{"compound": "non-crystalline InGaZnO4 formed by cooling at 3 kelvin per picosecond", "system": "In atom (bonded to 6 O at 2.02 to 2.45 Å), undefected host, quenched structure no. 7", "method": "r2SCAN with semicore states", "remark": "such values missed their lab check, which had only other elements; a learned potential made the glass", "¹¹⁵In nuclear quadrupole coupling constant (C_Q) [MHz]": 180}
{"compound": "indium gallium oxide (amorphous, 2 In per 1 Ga)", "system": "In atom (bonded to 6 O; 3.08 Å from the defect) at an O vacancy holding two H (charge +2; as one H on metal and a hydroxyl; the missing O was bonded to 3 In and 1 Ga; nearest metals In at 2.1 Å, Ga at 2.1 Å, In at 2.4 Å, In at 2.6 Å and In at 3.3 Å)", "method": "LAK on r2SCAN geometries", "remark": "such values missed their lab check, which had only other elements; a learned potential made the glass", "¹¹⁵In nuclear quadrupole coupling constant (C_Q) [MHz]": 130}
{"compound": "amorphous InGaZnO_x (In/Ga/Zn molar ratio 3/1/2)", "system": "In atom (bonded to 6 O at 2.10 to 2.37 Å), undefected host, quenched structure no. 2", "method": "r2SCAN with semicore states", "remark": "such values missed their lab check, which had only other elements; a learned potential made the glass", "¹¹⁵In nuclear quadrupole coupling constant (C_Q) [MHz]": -260}
{"compound": "amorphous InGaZnO_x (In/Ga/Zn molar ratio 4/1/1)", "system": "In atom (bonded to 6 O at 2.08 to 2.30 Å), undefected host, quenched structure no. 1", "method": "r2SCAN with semicore states", "remark": "such values missed their lab check, which had only other elements; a learned potential made the glass", "¹¹⁵In nuclear quadrupole coupling constant (C_Q) [MHz]": -209}
{"compound": "amorphous InGaZnO_x (In/Ga/Zn molar ratio 2/1/2)", "system": "In atom (neighbours O at 2.05, 2.19, 2.21, 2.31 and 2.49 Å; H at 1.84 Å; nearest metal In at 2.94 Å; 1.84 Å from the defect) at an O vacancy holding one H (charge -1; as H on metal; the missing O was bonded to 2 In and 2 Zn; nearest metals In at 2.2 Å, In at 2.2 Å, Zn at 2.5 Å, Zn at 2.9 Å and Zn at 3.0 Å)", "method": "r²SCAN", "remark": "such values missed their lab check, which had only other elements; a learned potential made the glass; it may ionize in a larger cell; metals trap two of the electrons, and in HSE06 such forms are almost never as stable as charge +1; includes a lasting rearrangement of the glass", "¹¹⁵In nuclear quadrupole coupling constant (C_Q) [MHz]": -359, "EFG asymmetry parameter η": 0.42}
{"compound": "amorphous In-Ga-Zn oxide (In:Ga:Zn = 2:2:1)", "system": "In atom (bonded to 5 O at 2.09 to 2.23 Å) (the higher in coupling of 2 such), defect-free, quenched sample 5", "method": "r²SCAN", "remark": "such values missed their lab check, which had only other elements; a learned potential made the glass", "¹¹⁵In nuclear quadrupole coupling constant (C_Q) [MHz]": 285, "EFG asymmetry parameter η": 0.39}
{"compound": "amorphous In-Ga-Zn oxide (In:Ga:Zn = 1:3:2)", "system": "In atom (bonded to 6 O; 3.13 Å from the defect) at interstitial H (charge +1; as a hydroxyl; nearest metals Ga at 2.4 Å, Zn at 2.6 Å, In at 2.6 Å, Ga at 2.7 Å and Zn at 2.9 Å)", "method": "r²SCAN", "remark": "such values missed their lab check, which had only other elements; a learned potential made the glass", "¹¹⁵In nuclear quadrupole coupling constant (C_Q) [MHz]": -134, "EFG asymmetry parameter η": 0.61}
{"compound": "amorphous In-Ga-Zn oxide (In:Ga:Zn = 10:1:1)", "system": "In atom (bonded to 6 O at 2.08 to 2.46 Å), defect-free, quenched sample 3", "method": "LAK on r2SCAN geometries", "remark": "such values missed their lab check, which had only other elements; a learned potential made the glass", "¹¹⁵In nuclear quadrupole coupling constant (C_Q) [MHz]": -288}
{"compound": "indium gallium oxide (amorphous, 3 In per 1 Ga)", "system": "In atom (bonded to 6 O at 2.11 to 2.34 Å), undefected host, quenched structure no. 3", "method": "r²SCAN", "remark": "such values missed their lab check, which had only other elements; a learned potential made the glass", "¹¹⁵In nuclear quadrupole coupling constant (C_Q) [MHz]": -160, "EFG asymmetry parameter η": 0.41}
{"compound": "amorphous InGaZnO_x (In/Ga/Zn molar ratio 5/1/6)", "system": "In atom (bonded to 4 O at 1.98 to 2.22 Å), undefected host, quenched structure no. 3", "method": "r2SCAN with semicore states", "remark": "such values missed their lab check, which had only other elements; a learned potential made the glass", "¹¹⁵In nuclear quadrupole coupling constant (C_Q) [MHz]": -495}
{"compound": "amorphous In-Ga oxide (In:Ga = 1:1)", "system": "In atom (bonded to 6 O; 3.76 Å from the defect) at an O vacancy holding two H (charge +2; as one H on metal and a hydroxyl; the missing O was bonded to 1 In and 2 Ga; nearest metals In at 2.0 Å, Ga at 2.2 Å, Ga at 2.2 Å, Ga at 3.2 Å and In at 3.3 Å)", "method": "LAK on r2SCAN geometries", "remark": "such values missed their lab check, which had only other elements; a learned potential made the glass; the structure isn't a minimum in HSE06; the sign means little, as η is near 1", "¹¹⁵In nuclear quadrupole coupling constant (C_Q) [MHz]": 215}
{"compound": "amorphous-phase In2O3", "system": "In atom (bonded to 5 O at 2.05 to 2.37 Å), undefected host, quenched structure no. 4", "method": "r2SCAN with semicore states", "remark": "such values missed their lab check, which had only other elements; a learned potential made the glass", "¹¹⁵In nuclear quadrupole coupling constant (C_Q) [MHz]": -334}
{"compound": "amorphous InGaZnO_x (In/Ga/Zn molar ratio 4/2/3)", "system": "In atom (bonded to 4 O; to 5 O without the defect; 2.28 Å from the defect) at an O vacancy holding one H (charge -1; as H on metal; the missing O was bonded to 2 In and 2 Ga; nearest metals In at 1.5 Å, Zn at 1.7 Å, In at 2.3 Å, Ga at 2.8 Å and Ga at 3.7 Å)", "method": "HSE06 on r2SCAN geometries", "remark": "such values missed their lab check, which had only other elements; a learned potential made the glass; metals trap two of the electrons, and in HSE06 such forms are almost never as stable as charge +1", "¹¹⁵In nuclear quadrupole coupling constant (C_Q) [MHz]": -222}
{"compound": "amorphous InGaZnO_x (In/Ga/Zn molar ratio 1/1/2)", "system": "In atom (bonded to 6 O at 2.07 to 2.38 Å), undefected host, quenched structure no. 6", "method": "LAK on r2SCAN geometries", "remark": "such values missed their lab check, which had only other elements; a learned potential made the glass", "¹¹⁵In nuclear quadrupole coupling constant (C_Q) [MHz]": -264}
{"compound": "amorphous InGaZnO_x (In/Ga/Zn molar ratio 3/1/1)", "system": "In atom (bonded to 4 O and 1 H; to 5 O without the defect; 1.87 Å from the defect) at an O vacancy holding two H (charge 0; as two H on metals; the missing O was bonded to 3 In; nearest metals In at 2.0 Å, In at 2.2 Å, In at 2.5 Å, Zn at 2.6 Å and In at 3.6 Å)", "method": "HSE06 on r2SCAN geometries", "remark": "such values missed their lab check, which had only other elements; a learned potential made the glass", "¹¹⁵In nuclear quadrupole coupling constant (C_Q) [MHz]": 204}
{"compound": "amorphous In-Zn oxide (In:Zn = 1:2)", "system": "In atom (bonded to 4 O; to 6 O without the defect; 2.64 Å from the defect) at an O vacancy holding two H (charge 0; as two H on metals; the missing O was bonded to 4 In; nearest metals In at 2.3 Å, In at 2.6 Å, In at 2.6 Å, In at 2.8 Å and Zn at 3.0 Å)", "method": "HSE06 on r2SCAN geometries", "remark": "such values missed their lab check, which had only other elements; a learned potential made the glass", "¹¹⁵In nuclear quadrupole coupling constant (C_Q) [MHz]": 251}
{"compound": "amorphous InGaZnO_x (In/Ga/Zn molar ratio 5/1/3)", "system": "In atom (bonded to 5 O at 1.99 to 2.46 Å), undefected host, quenched structure no. 4", "method": "r2SCAN with semicore states", "remark": "such values missed their lab check, which had only other elements; a learned potential made the glass", "¹¹⁵In nuclear quadrupole coupling constant (C_Q) [MHz]": -418}
{"compound": "indium zinc oxide (amorphous, 1 In per 3 Zn)", "system": "In atom (bonded to 5 O; to 6 O without the defect; 2.32 Å from the defect) at an O vacancy holding one H (charge +1; as H on metal; the missing O was bonded to 1 In and 3 Zn; nearest metals Zn at 1.9 Å, Zn at 2.0 Å, In at 2.3 Å, Zn at 2.4 Å and Zn at 3.1 Å)", "method": "r²SCAN", "remark": "such values missed their lab check, which had only other elements; a learned potential made the glass", "¹¹⁵In nuclear quadrupole coupling constant (C_Q) [MHz]": 202, "EFG asymmetry parameter η": 0.75}
{"compound": "indium zinc oxide (amorphous, 1 In per 1 Zn)", "system": "In atom (bonded to 6 O; 2.69 Å from the defect) at interstitial H (charge -1; as a hydroxyl; nearest metals Zn at 2.0 Å, In at 2.4 Å, In at 2.7 Å, In at 2.7 Å and In at 3.0 Å)", "method": "LAK on r2SCAN geometries", "remark": "such values missed their lab check, which had only other elements; a learned potential made the glass; metals trap two of the electrons, and in HSE06 such forms are almost never as stable as charge +1", "¹¹⁵In nuclear quadrupole coupling constant (C_Q) [MHz]": -189}
{"compound": "amorphous InGaZnO_x (In/Ga/Zn molar ratio 2/1/1)", "system": "In atom (bonded to 5 O at 2.08 to 2.29 Å), undefected host, quenched structure no. 5", "method": "r²SCAN", "remark": "such values missed their lab check, which had only other elements; a learned potential made the glass", "¹¹⁵In nuclear quadrupole coupling constant (C_Q) [MHz]": 118, "EFG asymmetry parameter η": 0.50}
{"compound": "amorphous In-Ga-Zn oxide (In:Ga:Zn = 3:2:1)", "system": "In atom (bonded to 5 O; 3.06 Å from the defect) at interstitial H (charge -1; as a hydroxyl; nearest metals Ga at 2.4 Å, In at 2.8 Å, In at 2.9 Å, In at 3.1 Å and Ga at 3.1 Å)", "method": "HSE06 on r2SCAN geometries", "remark": "such values missed their lab check, which had only other elements; a learned potential made the glass; metals trap two of the electrons, and in HSE06 such forms are almost never as stable as charge +1; includes a lasting rearrangement of the glass", "¹¹⁵In nuclear quadrupole coupling constant (C_Q) [MHz]": -194}